step BCl* + H* → HCl* + B* on the (111) facet of Ni by r2SCAN+rVV10//rev-vdW-DF2 (remark: not checked against measurements) → reaction energy (each species adsorbed separately) 2.17 eV
an adlayer of dmbd on Al-terminated RuAl(100), 1.07 nm² cell, dmbd: 2,3-dimethylbutadiene by rev-vdW-DF2 (remark: a forced packing, past saturation) → work function (3.7 per nm²) 3.99 eV, mean Bader charge per adsorbate (3.7 per nm²) -1.26 e, work function (4.7 per nm²) 3.86 eV, mean Bader charge per adsorbate (4.7 per nm²) -1.21 e